Simulation summary

1. vacancy-compensated Sr-doped Hf0.5Zr0.5O2 in the antipolar Pbca structure, 3.12% Sr on cation sites, 1.56% V_O on O sites, in-plane cell vectors of the polar phase's (111) plane scaled by +2% biaxial strain, own orientation of lowest energy, one special quasi-random Zr16Hf15SrO63 cell: r²SCAN+rVV10 (remark: not checked against measurements) shortest pseudocubic lattice parameter 5.082 Å, pseudocubic lattice parameter b_pc, with a_pc ≤ b_pc ≤ c_pc 5.129 Å, longest pseudocubic lattice parameter 5.300 Å
2. Ta2C (space group P-3m1, trigonal), Sb dissolved, chemical potentials bounded by the elemental phases or spontaneous vacancy formation, competing compounds not considered: DFT (r2SCAN) (remark: not checked against measurements) equilibrium E_a for interstitial diffusion from the ground-state site, Ta-rich 7.84 eV, equilibrium E_a for interstitial diffusion from the ground-state site, C-rich 8.94 eV
3. P-stacked heterobilayer of GaSe-structured InS over ZrSe2 with the AbC AbbA stacking sequence, anion positions in capital letters, lowest plane first, strained to remove the lattice mismatch: HSE06 on r²SCAN+rVV10 geometries (remark: not checked against measurements) theoretical band-gap energy 1.30 eV
4. hexagonal GaN, (S_N + Li_Ga) complex, charge 0, spin 1/2, about Cs symmetry, nucleus: Ga with 4 N at 1.92 to 1.97 Å, 1.97 Å from the atom with the most spin: hybrid DFT (HSE06) ⁶⁹Ga quadrupole coupling constant 19.7 MHz, nuclear quadrupole coupling asymmetry η 0.31, Voronoi spin population of the atom -0.002 electrons, net s-electron spin within the atom's projector augmented-wave sphere -0.005 electrons, spin-up minus spin-down p occupation in the atom's PAW sphere -0.008 electrons, atomic d spin population ρ_d (PAW sphere) 0.011 electrons
5. bare GaP(110) surface, etch step *GaF + HF(g) → *GaF-F + H (on 1 P) (HF splitting its H-F bond; once the site has reacted with 1 HF), surface area of 1.25 nm² per cell: HSE06-D3(BJ)//r²SCAN+rVV10 (remark: not checked against measurements) activation barrier relative to the adsorbed state 1.53 eV, TS energy relative to separated reactants 0.58 eV
6. transition state of the gas-phase oxidative addition Rh(Me-amd)(CO)2 + HI → RhH(Me-amd)I(CO)2, singlet path; Me-amd: N,N'-dimethylacetamidinate: ωB97X-D3(BJ) magnitude of ν_imag 191 1/cm, net Hirshfeld charge on the first reactant moiety 0.20 e
7. In-Ga-Zn oxide (amorphous, 3:2:1 metal atomic ratio), Ga atom (neighbours O at 1.83, 1.83 and 1.84 Å; H at 1.57 Å; nearest metal Ga at 2.96 Å; 1.57 Å from the defect) at interstitial H (charge -1; as H on metal; nearest metals Ga at 1.6 Å, Zn at 1.8 Å, Ga at 2.9 Å, Ga at 3.2 Å and In at 3.4 Å): r²SCAN ΔSCF (remark: not checked against measurements; a learned potential made the glass; usually not the lowest form at this charge; without the cell's charged background, about 0.2 eV higher per unit of positive charge) ΔE_B(Ga 2p) with respect to the pristine-film Ga average -0.16 eV
8. the aqueous cleavage of the Hf-O bond of Hf(OH)3-OY(OH)2(H2O) (a cluster model of doped or mixed HfO2) by HCl, 3 further explicit waters, etchant at 1 mol/L, its parts already together, a path on which the metal first binds the new group: PBE0-D3(BJ)/SMD//B3LYP-D4 (remark: this method missed its lab check; the change with temperature is unreliable; the metal has fewer neighbors than in many solids, so may react far more easily than its film; the metal may hold too few waters; ωB97M-V's barriers on metals are below measured ones; forms with a further bridge, which can be much lower, were left out) log10 of the reaction rate per bond in 1/s from the Eyring equation at 80 °C with the preassociated etchant complex at 1 M 4.6
9. nickel ad-atom on a single freestanding sheet of 2H-phase WTe2: rev-vdW-DF2 equilibrium charge state at midgap 0.00 e
10. a-GaZnO (Ga:Zn = 1:1), Ga atom (with a share of the trapped electrons; neighbours O at 1.87, 1.89 and 2.10 Å; nearest metal Ga at 2.55 Å; 1.47 Å from the defect) at an O vacancy (charge 0; the missing O was bonded to 2 Ga and 1 Zn; nearest metals Ga at 1.5 Å, Ga at 1.7 Å, Ga at 3.5 Å, Ga at 3.6 Å and Zn at 3.6 Å): LAK ΔSCF on r²SCAN geometries (remark: not checked against measurements; a learned potential made the glass; includes a lasting rearrangement of the glass) ΔE_B(Ga 2p) with respect to the pristine-film Ga average 0.17 eV
11. ferroelectric orthorhombic HfO2, (H_i + Sc_Hf) complex, charge 0, C1 symmetry, local vibrational mode: the 2nd highest of 3, a bend or wag of H across its bond to O: DFT (r2SCAN) harmonic isotopic shift on replacing ¹⁶O with ¹⁸O at a site 0.97 Å from the defect's H -1.9 1/cm
12. clean Cu(111), C atom (in C2H6Al; bonded to 3 H and Al; one of 2 alike) of the adsorbed product of the step AlMe3 → AlMe2* + Me*, at a coverage of 1.14/nm²: RPBE ΔSCF on r²SCAN+rVV10 geometries (remark: not checked against measurements; the product may have lower forms) ΔBE(C 1s) vs. C bonded to 3 H and Al in AlMe3(g) (adsorbate-free surface work function added) -1.69 eV
13. the gas-phase abstraction Ir(acac)3 + H → Ir(CH3C(O)CHC(CH2)O)(acac)2 + H2, acac: acetylacetonate: ωB97X-D3(BJ) reaction entropy change ΔS at 298 K and a pressure of 1 bar 26.8 J/(mol K), ΣZPE(products) − ΣZPE(reactants) -8.5 kJ/mol
14. RuTi (space group Pm-3m, cubic), Pd diffusing by the vacancy mechanism, at a Ru lattice site with a paired Ru vacancy, rich limits bounded by the pure elements or by spontaneously forming vacancies, no competing compounds included: RPBE on r²SCAN geometries (remark: the same calculation in r2SCAN missed its lab check; an upper bound; diffusion in real samples may be far faster) activation energy of diffusion with equilibrium vacancies, Ru-rich 6.15 eV, activation energy of diffusion with equilibrium vacancies, Ti-rich 4.67 eV
15. reaction SiH2I2* → SiH2I* + I* on Si-terminated PtSi(011) (axes b < a < c) precovered with 4.4 PF3 per nm², in-plane cell area 1.58 nm²: r²SCAN+rVV10//rev-vdW-DF2 (remark: the same calculation in rev-vdW-DF2 missed its lab check on clean surfaces' barriers; the layer has a lower arrangement that the search missed; the surface itself rearranges; the layer rearranges into a higher form than its reference, and a lower one may exist; the search may have missed a lower arrangement of the layer; any barrier to entering the layer is left out) apparent activation energy relative to the gas-phase reactant 0.13 eV
16. cubic Sc2O3, (Zr_Sc + Al_Sc) complex, q = 0, point group C1: HSE06 at r²SCAN's lattice average distance between the defect Al atom and 5 neighboring O atoms 1.958 Å
17. V_O + 2H defect close to the orthorhombic Hf0.5Zr0.5O2(100)/amorphous SiO2 interface, located 5.9 Å inside the orthorhombic Hf0.5Zr0.5O2 layer from interface 1: hybrid DFT (HSE06) (remark: one site in one model) net spin magnetic moment in charge state +2 0.00 μ_B
18. SiH3CH3* splitting into CH3* and SiH3* on the (111) facet of C54-TiSi2, Si-terminated, with 1.7 C6H6 per nm² preadsorbed, in-plane cell area 1.82 nm²: harmonic transition-state theory on RPBE//rev-vdW-DF2 (remark: an adsorbed state may be short-lived; the reactant is unbound in this method, so this means little) log10 k_fwd (s⁻¹) at 200 °C 3.7, log10 k_fwd (s⁻¹) at 300 °C 5.2, log10 k_fwd (s⁻¹) at 400 °C 6.2
19. V (space group Im-3m), in tension along [111], other stresses relaxed: DFT (r2SCAN) (remark: past the first instability in r2SCAN) lateral strain in the [1-10] direction at 27.5% elongation -7.7 %, lateral strain in the [1-10] direction at 30% elongation -8.1 %, lateral strain in the [1-10] direction at 32.5% elongation -8.5 %, lateral strain in the [1-10] direction at 35% elongation -8.9 %, lateral strain in the [1-10] direction at 37.5% elongation -9.4 %, lateral strain in the [1-10] direction at 40% elongation -9.8 %
20. interstitial F at the metastable form of the coincidence interface of C54 TiSi2(001) with N-terminated TiN(111), area per solute 1.38 nm², commensurate at 7:19 surface cells, twist angle of 4.2°, in-plane strains of -3.1% and -3.6% in TiN, lattice axes labelled a < b < c: DFT (PBEsol) (remark: the same calculation in r2SCAN missed its lab check; an idealized interface, with no sites tried inside the TiN; the clean interface may be only metastable; the fracture surfaces are metastable; the conductor would break within itself first) Rice-Wang change in work of separation per solute atom, solute on the TiN fracture surface (negative if embrittling) -0.64 eV
21. a shorted capacitor of polar (Pca21) Hf0.5Zr0.5O2 (001) between HfN(110) electrodes, 8 cation planes thick, ordered alloy, rock-salt HfN strained to fit the film, abrupt single-domain model, polarization counted from cubic fluorite, at the interface that the polarization points toward: r²SCAN+rVV10 (remark: not checked against measurements; the electrode is strained by up to 5.1%; the film reconstructed here) number of contacts from film Hf to electrode N, normalized by interface area 2.5 per nm², minimum Hf(film)–N(electrode) interatomic distance d_min 2.32 Å, mean contact distance between the film's hafnium and the electrode's nitrogen atoms 2.34 Å, number of contacts from film Zr to electrode Hf, normalized by interface area 15.1 per nm², minimum Zr(film)–Hf(electrode) interatomic distance d_min 2.94 Å, mean contact distance between the film's zirconium and the electrode's hafnium atoms 3.30 Å
22. wurtzite ZnO (space group P63mc, hexagonal), point defect S_O, lowest-energy configuration for each charge state: DD-r²SCAN (remark: not checked against measurements) relaxation volume in charge state 0 12.0 Å³, formation energy sensitivity to equibiaxial tensile strain in the (001) plane for the defect with charge 0, ∂E_form/∂ε -110 meV/%, strain derivative of the defect formation energy under uniaxial tension along [100], charge state 0 -30 meV/%
23. theta-Al2O3 (space group C2/m), Si on Al's site, on the Al site with 4 O neighbours at a mean 1.77 Å, net spin 0 μB at charge +1 and 1 μB at charge 0: HISS (remark: one charge is never the lowest (negative U); from an extrapolated curve; such barriers missed their lab check, and real ones can be far lower) electron capture barrier E_b (classical, CCD, initial charge state q = +1) 0.38 eV, electron capture barrier from Marcus theory (initial charge state +1) 0.38 eV, E_b (Marcus), hole capture, q = 0 1.67 eV
24. In-Ga-Zn oxide (amorphous, 2:3:1 metal atomic ratio), Ga atom (bonded to 4 O; 3.55 Å from the defect) at an O vacancy with one H 6.0 Å away (charge -1; as H on metal; the missing O was bonded to 1 In and 2 Ga; the metals nearest to the vacant site are In at 2.0 Å, Zn at 2.3 Å, Ga at 2.5 Å, Ga at 3.0 Å and In at 3.1 Å): LAK on r²SCAN geometries (remark: such values missed their lab check; a learned potential made the glass; it may ionize in a larger cell; metals trap two of the electrons, and in HSE06 such forms are almost never as stable as charge +1) ⁷¹Ga quadrupole coupling C_Q (eQV_zz/h) 8.6 MHz
25. otherwise H-terminated Ge(001)-(2×1), reaction Ge2H6(g) → GeH3* + GeH3* (dissociative adsorption; GeH3 goes to the Ge atom and GeH3 to the Ga atom) at the two atoms of one dimer (bare Ge and bare Ga), A = 2.56 nm² per surface cell: r²SCAN+rVV10 (remark: this method missed its lab check on barriers) activation barrier relative to the adsorbed state 0.78 eV, transition state energy with respect to the isolated reactants 0.22 eV, reverse barrier height E_b,rev 1.42 eV, ΔE‡_overall, largest rise from any state to a subsequent one 0.78 eV
26. third transition state in the aqueous cleavage of the Ti-N bond of TiF3-NHTi(OH)3 (a cluster model of the oxidised surface of a nitride of Ti) by HO2⁻ (keeping its O-O bond), 3 further explicit waters, etchant at 1 mol/L, a path on which the metal first binds the new group; at this point: 2 H transfers: ωB97M-V/SMD//B3LYP-D4 Ti-N Wiberg bond order (bond to the leaving group) 0.55, IAO charge on the central Ti atom 1.57 e, IAO atomic charge on the departing N atom -0.94 e
27. In2O3 (Ia-3) with I on 4.17% of the O sites (1.9×10²¹ cm⁻³), periodic array of neutral dopants, at the undoped r2SCAN lattice, no spin-orbit coupling: HSE06 on r²SCAN geometries (remark: not checked against measurements) valence band edge shift due to doping (lowest split component) -0.189 eV, spectral weight of the lowest sublevel of the split valence band edge 16 %, E_v(doped) − E_v(undoped) for the second-lowest sublevel of the split edge -0.038 eV, spectral weight in the next-to-lowest level arising from valence band edge splitting 53 %
28. H2* → 2 H* on Al/Sc-terminated Al3Sc(111) with 6.0 I atoms per nm² preadsorbed, in-plane cell area 1.16 nm²: harmonic transition-state theory on RPBE//rev-vdW-DF2 log10 k_fwd (s⁻¹) at 200 °C 2.9, log10 k_fwd (s⁻¹) at 300 °C 4.1, log10 k_fwd (s⁻¹) at 400 °C 4.8, log10 of the reverse rate constant in s⁻¹ at 300 °C, per site at unit coverages 5.3, log10(s_r) at 300 °C, with s_r the reactive sticking coefficient without blocking by the layer -8.0
29. In-Ga-Zn oxide (amorphous, 3:1:1 metal atomic ratio), Zn atom (bonded to 3 O; to 4 O without the defect; 2.48 Å from the defect) at an O vacancy (charge 0; the missing O was bonded to 3 In and 1 Zn; nearest metals In at 2.0 Å, In at 2.1 Å, Zn at 2.5 Å, In at 2.7 Å and Zn at 2.9 Å): LAK on r²SCAN geometries (remark: such values missed their lab check; a learned potential made the glass; it may ionize in a larger cell) electric quadrupole interaction constant C_Q(⁶⁷Zn) 43.3 MHz
30. Rh (space group Fm-3m, cubic), C_i-H_i defect pair, 108-atom host supercell: DFT (r2SCAN) (remark: not checked against measurements) E_b of the most stable configuration found (E_b > 0 for attraction) -0.014 eV
31. periclase (MgO), point defect Zr_Mg, charge +1, spin 1/2, about D4h symmetry, nucleus: Zr with 6 O at 2.10 to 2.18 Å, part of the defect and with the most spin: hybrid DFT (HSE06) Voronoi spin population of the atom 0.687 electrons, net s-electron spin within the atom's projector augmented-wave sphere 0.056 electrons, spin-up minus spin-down p occupation in the atom's PAW sphere -0.003 electrons, atomic d spin population ρ_d (PAW sphere) 0.535 electrons, f-projected spin magnetization within the atom's PAW sphere 0.001 electrons
32. N-decorated O vacancy near the interface of amorphous ZrO2 on amorphous SiO2, distance from interface 1 into the amorphous ZrO2: 1.2 Å: hybrid DFT (HSE06) (remark: one site in one model; the defect moves or rebonds away from this site; a lower structure may be missing; not checked against measurements) E_bind of N (isolated-atom reference, positive = stable against loss of the atom), E_F at mid-gap of amorphous ZrO2 2.47 eV